Computed values

Q: What does RPBE give for In/Ni(100) (single adatom)?
A: The distance to the nearest Ni atom (at the easiest hop's saddle) is 2.64 Å, the height above the clean surface's outermost atom (at the easiest hop's saddle) is 2.29 Å, the Bader charge (at the easiest hop's saddle) is 0.38 e and the magnitude of its Hirshfeld spin moment (at the easiest hop's saddle) is 0.11 μB.

Q: What does r²SCAN+rVV10 give for an individual Cr atom on an uncovered NiAl(110) substrate?
A: The distance to the nearest Ni atom (at the easiest hop's saddle) is 2.37 Å, the height above the clean surface's outermost atom (at the easiest hop's saddle) is 1.98 Å, the Bader charge (at the easiest hop's saddle) is 0.40 e and the magnitude of its Hirshfeld spin moment (at the easiest hop's saddle) is 4.57 μB.